Q: What does r2SCAN+rVV10 give for Li3Au2In3 (R3m)?
A: The shear modulus is 25 GPa and the Young's modulus is 66 GPa.

Task: estimate the r2SCAN meta-GGA result for Zn3Ta2O8 (C2/c).
Answer: bulk modulus K 133 GPa

Task: estimate the r2SCAN meta-GGA result for the (001) surface of RbCaPS4 (P2_1/m).
Answer: ionization potential (IP) 4.06 eV

Task: estimate the PBEsol+DMFT at 600 K, paramagnetic result for grattarolaite (Fe3O3(PO4)).
Answer: largest single-axis instantaneous local moment from dynamical mean-field theory 4.74 μ_B, largest PM-state long-lived site magnetic moment along one axis calculated with DMFT 4.71 μ_B and paramagnetic bandgap Eg calculated with DMFT 4.56 eV